- bare β-Si3N4(0001), band of the rock of CH3 bonded to N (the 2nd highest in wavenumber of 3 such; 6 modes per cell) at the reacting site after the step Hf(NEtMe)4 → Hf(NEtMe)3* + NEtMe*, 1.5 nm² cell: PBEsol (remark: such values missed their lab check in r2SCAN+rVV10; the product may have lower forms) intensity-weighted average harmonic wavenumber 1121 cm^-1
- amorphous SiO2 surface model (OH coverage = 4.1 nm⁻²), band of the scissor of CH2 bonded to C and Si (one mode per cell) at the reacting site after the step O-H* + Si(nPr)Cl3 → O-Si(nPr)Cl2* + HCl, cell area 1.5 nm²: PBEsol (remark: such values missed their lab check in r2SCAN+rVV10; one small patch, and a learned potential made the glass; the product may have lower forms) harmonic normal-mode frequency 1359 cm^-1